{"compound": "a single Ti adatom on Ir(100)", "method": "r²SCAN+rVV10", "closest Ir separation at the energetically most favourable adsorption site [angstrom]": 2.48, "adsorption height at the most stable site, measured from the clean surface's topmost atom [angstrom]": 1.63, "net atomic charge from Bader analysis at the most stable site [e]": 1.41, "absolute value of the Hirshfeld-projected spin moment on the adatom, most stable site [μB]": 0.00}